Crystal  Space group  System  Method  Result
Zr2Pt2GaSb  I-42d  uniaxial [110] strain of +1.6%  AM05  calculated minimum direct band gap 0.995 eV
BaPtSn3  I4mm  -  DFT-r2SCAN  mean atomic volume 27 Å3/atom
NbTa2W3  P4/mmm  -  DFT-r2SCAN  bulk resistivity at room temperature 7 μΩ cm
ordered In1.5Al1.5NAs2  P3m1  -  DFT-r2SCAN  mean atomic volume 21 Å3/atom